Computed values

[PBEsol+SOC] Mg3Y4Ga [P4/mmm]: density of states within about 0.2 eV of the Fermi energy = 1.008 states/eV per atom
[HSEsol] Hg5Cu3 [P4/mmm] (remark: doubtful: it relaxed to a cell whose proportions differ from the given one's by over 8%): density of states within about 0.2 eV of the Fermi energy = 0.230 states/eV per atom
[HSE] In3GaNAs3 [R3m]: density of states within about 0.2 eV of the Fermi energy = 0.083 states/eV per atom
[TPSS] titanium indium silicide (Ti₂InSi) [P4/mmm, No. 123], with the lattice vectors of Ti₂InGa: density of states within about 0.2 eV of the Fermi energy = 0.579 states/eV per atom, average v_F = 3.307 10⁵ m/s